At the hybrid DFT (HSE06) level, ZnAl3TiN5 (R3m) shows a magnetic moment of 0.00 μB per atom.
According to DFT (r2SCAN), hexagonal YPtGe (P63/mmc) has a magnetic moment of 0.00 μB per atom.
According to DFT-PBE, hexagonal LiZr5Sn3 (P63/mcm) has a magnetic moment of 0.00 μB per atom.
At the r2SCAN+rVV10 level, tetragonal CaLa2Os2Be2 (I4/mmm) shows a magnetic moment of 0.00 μB per atom.